Calculated properties

When the (1-11) surface of Mg7ZnSb8F40 in P1 is calculated with r2SCAN meta-GGA, the surface energy is 0.45 J/m2.
We ran r2SCAN meta-GGA on the (110) surface plane of orthorhombic Al₆Ba₅O₁₄ in No. 36 and found that its surface energy is 0.91 J/m2.
We ran r2SCAN+rVV10 on the (100) surface plane of cubic Sn₁₅Te₁₆V in No. 229 and found that its surface energy is 0.36 J/m2.
When the (001) surface plane of monoclinic CoGe₃La₃ in No. 12 (spin-unpolarized) is calculated with DFT (PBEsol), the surface energy is 0.88 J/m2.
When the (110) surface of PtZnSn in F-43m is calculated with r2SCAN meta-GGA, the surface energy is 1.00 J/m2.
We ran r2SCAN meta-GGA on the (110) surface plane of ordered inverse spinel Mg₂O₄Sn in No. 91 and found that its surface energy is 1.38 J/m2.
We ran r2SCAN meta-GGA on the (311) surface plane of cubic InIrLu₂ in No. 225 and found that its surface energy is 1.17 J/m2.
When the (011) surface plane of orthorhombic CoNiU in No. 74 is calculated with r2SCAN meta-GGA, the surface energy is 1.98 J/m2.
When the (103) surface plane of tetragonal Cr₂W in No. 139 is calculated with r2SCAN meta-GGA, the surface energy is 3.02 J/m2.
When the (31-2) surface plane of monoclinic SbTe₂ in No. 12 is calculated with r2SCAN+rVV10, the surface energy is 0.31 J/m2.
When the (111) surface plane of cubic Al₁₆Pd₇Ti₆ in No. 225 is calculated with r2SCAN meta-GGA, the surface energy is 1.58 J/m2.
We ran r2SCAN meta-GGA on the (130) surface plane of orthorhombic FScSe in No. 63 and found that its surface energy is 0.52 J/m2.
When the (130) surface plane of orthorhombic Pt₃Sn₂ in No. 63 is calculated with r2SCAN meta-GGA, the surface energy is 1.06 J/m2.
We ran r2SCAN meta-GGA on the (101) surface of Y3Si6N11 in P4bm (remark: may be polar) and found that its surface energy is 2.25 J/m2.
We ran r2SCAN+rVV10 on the (10-1) surface plane of monoclinic Ag₂HfTe₃ in No. 12 and found that its surface energy is 0.38 J/m2.
We ran r2SCAN meta-GGA on the (101) surface of YMnAl in Imma and found that its surface energy is 1.48 J/m2.
We ran r2SCAN+rVV10 on the (110) surface of IrAsTe in P213 and found that its surface energy is 1.71 J/m2.
We ran DFT (PBEsol) on the (11-22) surface plane of hexagonal Ge₃Hf₅ in No. 193 and found that its surface energy is 1.98 J/m2.
We ran r2SCAN meta-GGA on the (10-14) surface of Zr2Mn3Ir in R-3m and found that its surface energy is 2.17 J/m2.
We ran r2SCAN meta-GGA on the (101) surface plane of orthorhombic S₃SnSr in No. 62 and found that its surface energy is 0.47 J/m2.
We ran r2SCAN meta-GGA on the (100) surface plane of tetragonal Ag₁₆B₈Ga₇Se₃₂Tl in No. 82 and found that its surface energy is 0.92 J/m2.
We ran r2SCAN meta-GGA on the (110) surface plane of tetragonal CuNa₂Se₄Ta in No. 111 and found that its surface energy is 0.18 J/m2.
We ran r2SCAN meta-GGA on the (411) surface plane of tetragonal Fe₈Mn in No. 139 and found that its surface energy is 2.50 J/m2.
We ran r2SCAN meta-GGA on the (010) surface of Ti3VC4 in Cmmm and found that its surface energy is 1.63 J/m2.